Simulation summary

According to PBE+U, Na2LiCr4O8 (Pmmn) has a calculated gap between filled and empty bands at the mesh's k-points, which can be wider than the band gap (0 if under 0.1 eV) of 0.00 eV.
At the AM05 level, Ag3Sb (Pmm2) shows a density of states within about 0.2 eV of the Fermi level of 0.291 states/eV per atom and a mean Fermi velocity of 9.337 10⁵ m/s.
At the DFT-PBEsol level, lutetium oxyselenide (P-3m1) shows a calculated smallest direct gap of 2.004 eV.
According to DFT (LDA), InGaAsBi (Pmm2) (remark: doubtful) has a density of states within about 0.2 eV of the Fermi level of 0.110 states/eV per atom.
According to MS2, Ag3BiS3 (R3c) has a calculated band gap of 0.9 eV.
According to MACE-MPA-0 (machine-learned potential), Pb2ZrNbO6 (Pmm2) has a volume of 15 Å³/atom.
According to DFT-PBE, CoCu (P-6m2) ((10-10)-plane biaxial strain: -1.6%) has a density of states within about 0.2 eV of the Fermi level of 1.003 states/eV per atom, a mean Fermi velocity of 3.180 10⁵ m/s, a spin polarisation near the Fermi level of -66.31 %, a largest spin moment on one atom of 1.586 μB, an energy relative to the unstrained cell of 5.622 meV/atom and a mean in-plane stress, positive in tension of -4.732 GPa.
According to DFT-PBEsol, In2BSb3 (Imm2) has a volume of 28 Å³/atom.
At the DFT (LDA) level, β-H2CdO2 (-0.5% strain applied along the [0001] axis) shows a mean electronic relative permittivity of 3.718, a long-wavelength refractive index (mean over directions) of 1.928, a birefringence (extraordinary less ordinary index) of -0.229 and a lowest optical phonon at the zone centre (negative if imaginary) of 254.3 cm⁻¹. In experiments on unstrained H2CdO2 (P-3m1), the refractive index is 1.7 (at 589 nm, along c).
At the DFT (r2SCAN) level, silver (R-3m) shows a density of states within about 0.2 eV of the Fermi level of 0.259 states/eV per atom and a mean Fermi velocity of 13.98 10⁵ m/s.
According to PW91, YPb2TaO6 (Amm2) (remark: doubtful) has a hole mass (harmonic mean over directions) of 0.905 m_e.
At the DFT-PBEsol level, HgSnN2 (R3m) (+2.4% strain applied along the [11-20] axis) shows a mean transverse strain of -0.976 %.